| Formula | Case | Theory | Remark | Result |
|---|---|---|---|---|
| clean β-Ga₂O₃(010) surface | surface Ga atom (bonded to 3 O, and to Cl of the adsorbate; 0.1 Å below the adsorbate-free surface's top heavy atom; Ga-O 1.81 to 1.87 Å, Ga-adsorbate Cl 2.31 Å) beside reacted SiMe3Cl (split into C3H9Si (on O) and Cl (on Ga)), surface coverage 0.73 nm⁻² | r2SCAN on r2SCAN+rVV10 geometries | the surface is metastable, as it has a lower form; other products may be lower | initial-state Bader charge of Ga (no core hole) 1.85 e; final-state Bader charge of Ga, including the core-hole charge 2.21 e |
| zinc-blende GaAs | S–Si defect pair (S_As–Si_As), q = 0 | DFT (r2SCAN) | - | Bader partial charge q on one gallium atom lying 1.4 Å from the defect center 0.54 e; ⟨q_Bader⟩ over 2 Ga atoms at 3.1 Å from the defect centre 0.49 e; ⟨q_Bader⟩ over 2 Ga atoms at 3.2 Å from the defect centre 0.75 e; ⟨q_Bader⟩ over 2 As atoms at 3.4 Å from the defect centre -0.66 e; Bader partial charge q on one gallium atom lying 4.2 Å from the defect center 0.50 e; Bader partial charge q on one gallium atom lying 4.3 Å from the defect center 0.76 e |
| (10-10) surface of GaN with one NH₂ group bound to each outermost gallium atom and one hydrogen atom to each outermost nitrogen atom | surface Ga atom (bonded to 3 N, and to S of the adsorbate; 1.8 Å below the adsorbate-free surface's top heavy atom) beside the adsorbed product of the step NH2* + H2S → SH* + NH3, surface coverage 1.01 nm⁻² | r2SCAN on r2SCAN+rVV10 geometries | the product may have lower forms | initial-state Bader charge of Ga (no core hole) 1.53 e; final-state Bader charge of Ga, including the core-hole charge 1.81 e |